Calculated properties

Calculations on a Ga atom (bonded to 3 C, and to O of the surface) of intact adsorbed GaMe3 on F/a-HfO2 at 6.7 F atoms nm⁻² (coverage 0.84 per nm²) with r2SCAN ΔSCF on r2SCAN+rVV10 geometries (remark: not checked against measurements; one small patch, and a learned potential made the glass; the surface is metastable, as it has a lower form) yield a ΔEB(Ga 2p3/2) with Ga bonded to 3 C in gas-phase GaMe3 as zero of -0.78 eV, a ΔBE_initial(Ga 2p3/2) vs. Ga bonded to 3 C in gas-phase GaMe3 of 0.58 eV and a gallium 2p3/2 core-level shift, final-state component, relative to Ga bonded to 3 C in gaseous trimethylgallium (TMGa) of -1.36 eV.